Computed values

We ran r2SCAN on K2BaSnI6 in R3 (+1.6% uniaxial strain along [11-20]) and found that its strain energy E<sub>s</sub> is 0.381 meV per atom and its stress along the uniaxial loading direction (positive for tension) is 0.160 GPa.
We ran PET-OMAD-S+D3(BJ) (machine-learned potential) on LiBa<sub>4</sub>CuC<sub>2</sub>O<sub>10</sub> in I-42m (ε_[100] = -0.75%, uniaxial) and found that its strain energy E<sub>s</sub> is 0.307 meV per atom and its stress along the uniaxial loading direction (positive for tension) is -0.995 GPa.
When Na2HgSiS4 in I-42m (-4.5% uniaxial strain along [110]) is calculated with r2SCAN, the strain energy E<sub>s</sub> is 10.13 meV per atom and the stress along the uniaxial loading direction (positive for tension) is -2.967 GPa.
We ran PBEsol on Ca<sub>2</sub>HgF<sub>6</sub> in Immm ((001) biaxial strain, ε<sub>∥</sub> = +2.4%, ε<sub>⊥</sub> = 0) and found that its strain energy E<sub>s</sub> is 9.250 meV per atom and its average in-plane stress (tensile positive) is 4.266 GPa.
When MAX-phase Nb<sub>2</sub>GaC ((10-10) biaxial strain, ε<sub>∥</sub> = +2.4%, ε<sub>⊥</sub> = 0) is calculated with CHGNet 0.3.0 (machine-learned potential), the strain energy E<sub>s</sub> is 12.28 meV per atom and the average in-plane stress (tensile positive) is 5.495 GPa.
When Hg<sub>4</sub>CdSeTe<sub>4</sub> in R3m ([11-20]–[0001] shear strain: +3.6%) is calculated with GAM, the strain energy E<sub>s</sub> is 1.512 meV per atom and the τ is 0.353 GPa.
We ran LDA on Cu<sub>2</sub>CdHfSe<sub>2</sub>Te<sub>2</sub> in Fmm2 (-0.5% equibiaxial strain in (001)) and found that its strain energy E<sub>s</sub> is 0.250 meV per atom and its average in-plane stress (tensile positive) is -0.284 GPa.
We ran PBEsol on SrMg<sub>2</sub>H<sub>6</sub> in P-31m (-2.25% equibiaxial strain in (11-20)) and found that its strain energy E<sub>s</sub> is 2.812 meV per atom and its average in-plane stress (tensile positive) is -1.496 GPa.
When Cs<sub>2</sub>MoOBr<sub>5</sub> in I4mm (-1.5% equibiaxial strain in (001)) is calculated with CHGNet 0.3.0 (machine-learned potential), the strain energy E<sub>s</sub> is 0.537 meV per atom and the average in-plane stress (tensile positive) is -0.151 GPa.
When In<sub>2</sub>Al<sub>2</sub>P<sub>3</sub>As in R3m (+2% strain along [0001], no Poisson relaxation) is calculated with PET-OMat-S+D3(BJ) (machine-learned potential), the strain energy E<sub>s</sub> is 3.835 meV per atom and the stress along the uniaxial loading direction (positive for tension) is 2.650 GPa.
When MgCd<sub>2</sub>Hg<sub>2</sub>Se<sub>5</sub> in I-4m2 (-3.6% strain along [110], no Poisson relaxation) is calculated with PBEsol, the strain energy E<sub>s</sub> is 7.275 meV per atom and the stress along the uniaxial loading direction (positive for tension) is -2.341 GPa.
When ZrGeO4 in Cmmm (-3% biaxial strain in the (001) plane) is calculated with PBEsol, the strain energy E<sub>s</sub> is 24.55 meV per atom and the average in-plane stress (tensile positive) is -12.15 GPa.
When TaP in I4<sub>1</sub>md (-1.6% equibiaxial strain in (001)) is calculated with HSE06, the strain energy E<sub>s</sub> is 11.89 meV per atom and the average in-plane stress (tensile positive) is -8.118 GPa.
We ran PBEsol+D3(BJ)-ATM+SOC on BaSi2 in P4332 (-2.4% biaxial strain in the (001) plane) and found that its strain energy E<sub>s</sub> is 8.467 meV per atom and its average in-plane stress (tensile positive) is -2.401 GPa.
We ran PET-OMat-S (machine-learned potential) on rock-salt HfC in Fm-3m (+1.5% strain along [110], no Poisson relaxation) and found that its strain energy E<sub>s</sub> is 3.804 meV per atom and its stress along the uniaxial loading direction (positive for tension) is 6.464 GPa.
When alpha-SnSe in Pnma ([010]–[100] shear strain: +2.25%) is calculated with optB88-vdW, the strain energy E<sub>s</sub> is 0.236 meV per atom and the τ is 0.126 GPa.